First-principles data

* C1 Ge1 Si2 (P3m1, trigonal), +1.5% (0001) biaxial strain: DFT-PBEsol theoretical VBM–CBM gap 0.00 eV
* CaSi2 (P4132): DFT-PBE lowest zone-center optical phonon frequency (negative if imaginary) 61.44 cm⁻¹